Simulation summary

LAK on r²SCAN geometries predicts that an O atom (bonded to 1 In and 2 Ga; 3.45 Å from the defect) at interstitial H (charge -1; as H on metal; nearest metals Ga at 1.7 Å, Zn at 1.8 Å, Ga at 3.1 Å, In at 3.4 Å and In at 3.5 Å) in low-density amorphous structure of InGaZnO4 at 4.75 grams per cubic centimetre (remark: such values missed their lab check; a learned potential made the glass; usually not the lowest form at this charge) has a ¹⁷O quadrupole coupling C_Q (eQV_zz/h) of 4.42 MHz.